Simulation summary

Q: What does PET-OMAD-S (machine-learned potential) give for Ga5NP4 (space group I-4)?
A: The incompressibility is 93 GPa.

Task: estimate the DFT-LDA result for BiAsSeTe2 (space group P2/m).
Answer: incompressibility 37 GPa

Task: estimate the r²SCAN result for VAg4 (space group C2/m).
Answer: incompressibility 104 GPa

Task: estimate the PET-OMAD-S (machine-learned potential) result for ordered Cd0.5Hg0.5S (space group I-42d).
Answer: incompressibility 59 GPa

Task: estimate the PET-OMat-S (machine-learned potential) result for Mn2FeSi (space group F-43m) (remark: not the ground state).
Answer: incompressibility 223 GPa

Q: What does r²SCAN give for ordered Cs0.5K0.5RbTe (space group P-3m1)?
A: The incompressibility is 14 GPa.

Q: What does PET-OMAD-S (machine-learned potential) give for MgSnS3 (space group Pnma)?
A: The incompressibility is 69 GPa.

Q: What does GGA-PBEsol give for BaMg2InGa (space group I4mm)?
A: The incompressibility is 39 GPa.

Task: estimate the PET-MAD-S 1.6 (machine-learned potential) result for BaInSiF (space group P4/nmm).
Answer: incompressibility 43 GPa

Q: What does MACE-MPA-0 (machine-learned potential) give for ordered Nb2W0.5Mo0.5 (space group P-3m1)?
A: The incompressibility is 223 GPa.

Task: estimate the PET-MAD-S 1.6 (machine-learned potential) result for Au2CaSnS3Te (space group Cm).
Answer: incompressibility 34 GPa

Q: What does HSE give for Y6Ru4AgAu (space group I4/mmm)?
A: The incompressibility is 100 GPa.

Task: estimate the PET-MAD-S 1.6 (machine-learned potential) result for AlGa3N2AsSb (space group Pmm2).
Answer: incompressibility 95 GPa

Task: estimate the GGA-PBEsol result for InGa4Al2P7 (space group R3m).
Answer: incompressibility 82 GPa

Q: What does GGA-PBEsol give for La3PAs2 (space group Immm)?
A: The incompressibility is 73 GPa.

Q: What does HSE give for Sc2CuIn (space group P4/mmm)?
A: The incompressibility is 81 GPa.

Task: estimate the MACE-MPA-0 (machine-learned potential) result for Cd2Hg2SSe3 (space group P3m1).
Answer: incompressibility 41 GPa

Task: estimate the MACE-MPA-0 (machine-learned potential) result for ordered Ta2Si0.75Ge0.25 (space group P422).
Answer: incompressibility 242 GPa

Q: What does PET-MAD-S 1.6 (machine-learned potential) give for YZrCu2Al2 (space group P-6m2)?
A: The incompressibility is 86 GPa.

Q: What does r²SCAN give for LaZrBi (space group P4/nmm)?
A: The incompressibility is 71 GPa.

Q: What does PET-OMAD-S (machine-learned potential) give for ordered Na0.5Rb0.5SrCl3 (space group R3)?
A: The incompressibility is 21 GPa.

Q: What does GGA-PBEsol give for CuAg (space group Pmmn)?
A: The incompressibility is 135 GPa.

Task: estimate the GGA-PBEsol result for Sc2NO (space group R-3m).
Answer: incompressibility 200 GPa

Task: estimate the PET-OMAD-S (machine-learned potential) result for Sc3Y2N5 (space group Immm).
Answer: incompressibility 181 GPa

Q: What does GGA-PBEsol give for KGeSb (space group P3m1)?
A: The incompressibility is 29 GPa.

Q: What does PET-OMat-S (machine-learned potential) give for In3Al4As7 (space group R3m)?
A: The incompressibility is 58 GPa.

Q: What does GGA-PBEsol give for Ni2CuIn (space group Pmmm)?
A: The incompressibility is 164 GPa.

Q: What does GGA-PBEsol give for YPtSn (space group P6_3mc)?
A: The incompressibility is 107 GPa.

Q: What does PET-OMat-S (machine-learned potential) give for SrAgIn (space group C2/m)?
A: The incompressibility is 38 GPa.

Task: estimate the PET-OMAD-S (machine-learned potential) result for LuTlSe2 (space group R-3m).
Answer: incompressibility 41 GPa

Task: estimate the GGA-PBEsol result for Ag3AlGa2O6 (space group C2/m).
Answer: incompressibility 161 GPa

Q: What does r²SCAN give for Mg6Ga2N (space group Fm-3m)?
A: The incompressibility is 61 GPa.